{"compound": "Si₂N₂O (100)/InGaZnO₄ (11-20) interface, lattice match 2", "method": "r2SCAN+rVV10 with HSE06 band edges", "valence band offset E_v(Si₂N₂O) − E_v(InGaZnO₄) [eV]": 0.852, "conduction band offset E_c(Si₂N₂O) − E_c(InGaZnO₄) [eV]": 4.52}
{"compound": "Fm-3m AgCl(110) on R-3m SrUO4(11-20), fit 2", "method": "r2SCAN+rVV10 with HSE06 band edges", "valence band offset E_v(AgCl) − E_v(SrUO₄) [eV]": 1.72, "conduction band offset E_c(AgCl) − E_c(SrUO₄) [eV]": 0.715}
{"compound": "SiO₂ (100) [P4₁2₁2]/InP (110) interface", "method": "r2SCAN+rVV10 with HSE06 band edges", "valence band offset E_v(SiO₂) − E_v(InP) [eV]": -2.99, "conduction band offset E_c(SiO₂) − E_c(InP) [eV]": 3.18}
{"compound": "hexagonal CuAlO₂ (10-10)/TlBr (100) interface", "method": "r2SCAN+rVV10 with HSE06 band edges", "valence band offset E_v(CuAlO₂) − E_v(TlBr) [eV]": -0.837, "conduction band offset E_c(CuAlO₂) − E_c(TlBr) [eV]": 0.816}
{"compound": "P63mc ZnO(11-20) on Pbcn CaNb2O6(100)", "method": "r2SCAN+rVV10 with HSE06 band edges", "valence band offset E_v(ZnO) − E_v(CaNb₂O₆) [eV]": 1.13, "conduction band offset E_c(ZnO) − E_c(CaNb₂O₆) [eV]": -1.63}
{"compound": "ZnGa₂Se₄ (100)/AlInN₂ (100) [wurtzite (11-20)] interface", "method": "r2SCAN+rVV10 with HSE06 band edges", "valence band offset E_v(ZnGa₂Se₄) − E_v(AlInN₂) [eV]": -0.457, "conduction band offset E_c(ZnGa₂Se₄) − E_c(AlInN₂) [eV]": -0.544}
{"compound": "AgGaS₂ (101)/InAs (110) interface", "method": "r2SCAN+rVV10 with HSE06 band edges", "valence band offset E_v(AgGaS₂) − E_v(InAs) [eV]": -0.693, "conduction band offset E_c(AgGaS₂) − E_c(InAs) [eV]": 1.29}
{"compound": "LuPO₄ (100)/GeS (100) interface", "method": "r2SCAN+rVV10 with HSE06 band edges", "valence band offset E_v(LuPO₄) − E_v(GeS) [eV]": -3.80, "conduction band offset E_c(LuPO₄) − E_c(GeS) [eV]": 2.80}
{"compound": "InN (10-10)/AlP (100) interface", "method": "r2SCAN+rVV10 with HSE06 band edges", "valence band offset E_v(InN) − E_v(AlP) [eV]": -0.437, "conduction band offset E_c(InN) − E_c(AlP) [eV]": -2.02}
{"compound": "P63/mmc InGaO3(11-20) on P-4m2 AlInAs2(100) [zincblende (110)]", "method": "r2SCAN+rVV10 with HSE06 band edges", "valence band offset E_v(InGaO₃) − E_v(AlInAs₂) [eV]": -2.68, "conduction band offset E_c(InGaO₃) − E_c(AlInAs₂) [eV]": -0.782}
{"compound": "Sr₄P₂O (001)/SrSe (100) interface", "method": "r2SCAN+rVV10 with HSE06 band edges", "valence band offset E_v(Sr₄P₂O) − E_v(SrSe) [eV]": 0.659, "conduction band offset E_c(Sr₄P₂O) − E_c(SrSe) [eV]": -0.376}
{"compound": "LaSF (001)/MgO (100) interface, lattice match 2", "method": "r2SCAN+rVV10 with HSE06 band edges", "valence band offset E_v(LaSF) − E_v(MgO) [eV]": -0.461, "conduction band offset E_c(LaSF) − E_c(MgO) [eV]": -4.80}
{"compound": "PtF₄ (010)/BeO (0001)A interface", "method": "r2SCAN+rVV10 with HSE06 band edges", "valence band offset E_v(PtF₄) − E_v(BeO) [eV]": 2.08, "conduction band offset E_c(PtF₄) − E_c(BeO) [eV]": -4.21}
{"compound": "Fm-3m PbF2(110) on P3221 SiO2(10-11), fit 2", "method": "r2SCAN+rVV10 with HSE06 band edges", "valence band offset E_v(PbF₂) − E_v(SiO₂) [eV]": 0.832, "conduction band offset E_c(PbF₂) − E_c(SiO₂) [eV]": -1.60}
{"compound": "Pm-3m SrZrO3(110) on P-3m1 SrMg2Sb2(0001)", "method": "r2SCAN+rVV10 with HSE06 band edges", "valence band offset E_v(SrZrO₃) − E_v(SrMg₂Sb₂) [eV]": -3.60, "conduction band offset E_c(SrZrO₃) − E_c(SrMg₂Sb₂) [eV]": -0.0430}
{"compound": "MgI₂ (0001)/hexagonal CdS (11-20) interface, lattice match 3", "method": "r2SCAN+rVV10 with HSE06 band edges", "valence band offset E_v(MgI₂) − E_v(CdS) [eV]": -0.132, "conduction band offset E_c(MgI₂) − E_c(CdS) [eV]": 1.82}
{"compound": "tetragonal BaTiO₃ (100)/MgAl₂Se₄ (0001) interface", "method": "r2SCAN+rVV10 with HSE06 band edges", "valence band offset E_v(BaTiO₃) − E_v(MgAl₂Se₄) [eV]": -1.77, "conduction band offset E_c(BaTiO₃) − E_c(MgAl₂Se₄) [eV]": -0.446}
{"compound": "KAs (001)/CuInS₂ (110) interface", "method": "r2SCAN+rVV10 with HSE06 band edges", "valence band offset E_v(KAs) − E_v(CuInS₂) [eV]": 0.651, "conduction band offset E_c(KAs) − E_c(CuInS₂) [eV]": 0.809}
{"compound": "R-3m NaTlO2(10-14) on P3221 SiO2(01-11)", "method": "r2SCAN+rVV10 with HSE06 band edges", "valence band offset E_v(NaTlO₂) − E_v(SiO₂) [eV]": 1.98, "conduction band offset E_c(NaTlO₂) − E_c(SiO₂) [eV]": -4.05}
{"compound": "Pnma Ca2SiO4(100) on P42/mcm AgTaF6(102)", "method": "r2SCAN+rVV10 with HSE06 band edges", "valence band offset E_v(Ca₂SiO₄) − E_v(AgTaF₆) [eV]": -0.155, "conduction band offset E_c(Ca₂SiO₄) − E_c(AgTaF₆) [eV]": 0.576}
{"compound": "hexagonal CuAlO₂ (10-10)/Sr₂TiO₄ (001) interface", "method": "r2SCAN+rVV10 with HSE06 band edges", "valence band offset E_v(CuAlO₂) − E_v(Sr₂TiO₄) [eV]": -0.789, "conduction band offset E_c(CuAlO₂) − E_c(Sr₂TiO₄) [eV]": -0.820}
{"compound": "BaMg₂P₂ (10-11)/cubic GeTe (100) interface", "method": "r2SCAN+rVV10 with HSE06 band edges", "valence band offset E_v(BaMg₂P₂) − E_v(GeTe) [eV]": -0.976, "conduction band offset E_c(BaMg₂P₂) − E_c(GeTe) [eV]": 0.499}
{"compound": "La₂Si₂O₇ (001)/TiO₂ (101) [P4₂/mnm] interface", "method": "r2SCAN+rVV10 with HSE06 band edges", "valence band offset E_v(La₂Si₂O₇) − E_v(TiO₂) [eV]": -0.827, "conduction band offset E_c(La₂Si₂O₇) − E_c(TiO₂) [eV]": 2.75}
{"compound": "P63/mmc WS2(0001) on P42/mnm ZnF2(101)", "method": "r2SCAN+rVV10 with HSE06 band edges", "valence band offset E_v(WS₂) − E_v(ZnF₂) [eV]": 3.95, "conduction band offset E_c(WS₂) − E_c(ZnF₂) [eV]": -0.695}